First-principles data

With LDA, we obtain for the rutile titanium dioxide(100) surface (P42/mnm, no. 136) (11.6 Å film) (remark: doubtful: it includes the strain energy of another functional's geometry) a surface formation energy of 1.06 J/m^2. Experimentally, TiO2 (rutile, P42/mnm) has a mean surface energy of 2.2 J/m² (calorimetry).
Calculations on the ilmenite-type zinc metatitanate(0001) surface (R-3, no. 148) (18.4 Å film) with GGA-PBEsol yield a surface formation energy of 0.62 J/m^2.
With PET-OMat-S (machine-learned potential), we obtain for the InGaAlAs3(11-20) surface (P3m1, no. 156) (8.2 Å film) a surface formation energy of 0.51 J/m^2.
With rev-vdW-DF2, we obtain for the (010) surface of Sn5Sb (Cm) (12.1 Å film) (remark: doubtful: it includes the strain energy of another functional's geometry) a surface formation energy of 0.44 J/m^2.
Calculations on the (001) surface of Pt2Mo-type VNi2 (Immm) (7.5 Å film) with WC (remark: doubtful: it includes the strain energy of another functional's geometry) yield a surface formation energy of 3.05 J/m^2.
With PBEsol+D3(BJ), we obtain for the Ga2NAs(100) surface (Pmn21, no. 31) (5.4 Å film) (remark: doubtful: it includes the strain energy of another functional's geometry) a surface formation energy of 1.19 J/m^2.
With GGA-PBE, we obtain for the (001) surface of Zr2Ag (I4/mmm) (17.9 Å film) (remark: doubtful: it includes the strain energy of another functional's geometry) a surface formation energy of 2.22 J/m^2.
Calculations on the (11-20) surface of alpha-GeTe (R3m) (16.9 Å film) with LDA yield a surface formation energy of 0.45 J/m^2.
With PBE+D3, we obtain for the α-gallium oxide(10-11) surface (6.3 Å film) (remark: doubtful: it includes the strain energy of another functional's geometry) a surface formation energy of 0.91 J/m^2.
With LAK, we obtain for the Al2AsBi(11-20) surface (P3m1, no. 156) (8.6 Å film) (remark: doubtful: it includes the strain energy of another functional's geometry) a surface formation energy of 0.42 J/m^2.
With MACE-MPA-0 (machine-learned potential), we obtain for the ordered PtGe0.5Si0.5(010) surface (P21/m, no. 11) (5.5 Å film) a surface formation energy of 1.20 J/m^2.
With GGA-PBE, we obtain for the (001) surface of rock-salt HfC (Fm-3m) (7.0 Å film) a surface formation energy of 1.77 J/m^2. In experiments on HfC (phase not stated), the mean surface energy is 2.13 J/m² (1723 K, multiphase equilibrium).
With SevenNet-l3i5 (machine-learned potential), we obtain for the (11-20) surface of InAlCTe (R3m) (5.4 Å film) a surface formation energy of 0.56 J/m^2.
With GGA-PBEsol, we obtain for the (11-20) surface of NiCo2SiGe (P3m1) (7.6 Å film) a surface formation energy of 2.00 J/m^2.
With PET-OMAD-S (machine-learned potential), we obtain for the (100) surface of HPbOBr (Pnma) (10.9 Å film) a surface formation energy of 0.30 J/m^2.
With r²SCAN, we obtain for the PtCuAl4(110) surface (Cmme, no. 67) (6.7 Å film) (remark: doubtful: it includes the strain energy of another functional's geometry) a surface formation energy of 1.23 J/m^2.
Calculations on the (11-20) surface of RbSrCO3F (P-6m2) (13.2 Å film) with SevenNet-0 (machine-learned potential) yield a surface formation energy of 0.43 J/m^2.
Calculations on the (110) surface of Fe2CoNi (P4/mmm) (6.1 Å film) with AM05 (remark: doubtful: it includes the strain energy of another functional's geometry) yield a surface formation energy of 2.63 J/m^2.
With r2SCAN+D3(BJ), we obtain for the ordered Ga0.8Al0.2Sb(11-20) surface (R3m, no. 160) (6.6 Å film) (remark: doubtful: it includes the strain energy of another functional's geometry) a surface formation energy of 0.71 J/m^2.
Calculations on the (010) surface of GeSe2 (Fdd2) (9.8 Å film) with GGA-PBEsol yield a surface formation energy of 0.25 J/m^2.
With LAK, we obtain for the (100) surface of stishovite (SiO2) (P42/mnm) (6.3 Å film) (remark: doubtful: it includes the strain energy of another functional's geometry) a surface formation energy of 1.27 J/m^2. Experimentally, SiO2 (amorphous) has a mean surface energy of 0.26 J/m² (siloxane (Si-O-Si) surface).
With PW91, we obtain for the (001) surface of C11b NbSi2 (I4/mmm) (4.1 Å film) a surface formation energy of 1.75 J/m^2.
With GGA-PBE, we obtain for the aluminum nitride(10-10) surface (13.5 Å film) a surface formation energy of 2.12 J/m^2.
Calculations on the ordered Cd0.5Hg0.5Te(110) surface (Pmc21, no. 26) (4.0 Å film) with PET-OMat-S (machine-learned potential) yield a surface formation energy of 0.12 J/m^2.
With r²SCAN, we obtain for the TiPdSi2(010) surface (Pmc21, no. 26) (4.8 Å film) a surface formation energy of 1.26 J/m^2.
With vdW-DF2, we obtain for the chalcopyrite lithium gallium selenide(110) surface (4.2 Å film) (remark: doubtful: it includes the strain energy of another functional's geometry) a surface formation energy of 0.35 J/m^2.
With PET-MAD-S 1.6 (machine-learned potential), we obtain for the epsilon-dititanium nitride(001) surface (6.1 Å film) a surface formation energy of 2.94 J/m^2.
With optB86b-vdW, we obtain for the indium antimonide(010) surface (Pmmn, no. 59) (6.1 Å film) (remark: doubtful: it includes the strain energy of another functional's geometry) a surface formation energy of 0.47 J/m^2.
With PET-OMat-S (machine-learned potential), we obtain for the bct indium(001) surface (11.3 Å film) a surface formation energy of 0.37 J/m^2. Experiment gives In (I4/mmm) a mean surface energy of 0.63 J/m² (generally measured just below melting point).
With RPBE, we obtain for the VCo2Sn(110) surface (Fm-3m, no. 225) (4.3 Å film) (remark: doubtful: it includes the strain energy of another functional's geometry) a surface formation energy of 1.19 J/m^2.
With MACE-MPA-0+D3(BJ) (machine-learned potential), we obtain for the Rh2O3(II)-type indium oxide(100) surface (12.0 Å film) a surface formation energy of 1.41 J/m^2.
With GGA-PBEsol, we obtain for the Ag4Al(10-11) surface (R-3m, no. 166) (7.5 Å film) a surface formation energy of 1.05 J/m^2.